DFT results

Boltzmann equation in PET-MAD, on a structure that the potential relaxed and DFT didn't gives cubic Ba2LuSbO6 (Fm-3m, #225) (temperature: 300) a directionally averaged lattice contribution to the thermal conductivity at 300 K (MLFF + BTE) of 5.76 W m-1 K-1, a lattice thermal conductivity along the most conductive direction at 300 K from the Boltzmann transport equation with a machine-learned potential of 5.76 W m-1 K-1, a smallest principal value of the MLIP-based BTE lattice thermal conductivity tensor at 300 K of 5.76 W m-1 K-1, a κL,max/κL,min at 300 K (MLIP, BTE) of 1.00, a mean lattice contribution to the thermal conductivity at 300 K with all elements monoisotopic (Boltzmann equation, machine-learnt potential) of 5.78 W m-1 K-1 and a mode-averaged relative phonon linewidth ⟨Γ/ω⟩ (MLFF + BTE, 300 K) of 2.05 %.
r²SCAN+rVV10 gives cubic Cs6CdPb8 (Pa-3, #205) an average volume per atom of 52 Å^3/atom.
HSE06 gives monoclinic Ga2Si2O7 (P21/c, #14) a calculated Eg (direct) of 5.84 eV, a calculated electronic band gap Eg with SOC included of 5.81 eV, a theoretical density of 4.21 g/cm³ and a decomposition energy ΔEd (compound minus competing phases) of 41 meV per atom.
r²SCAN+U gives monoclinic CoVO4 (Cc, #9) an average volume per atom of 9 Å^3/atom.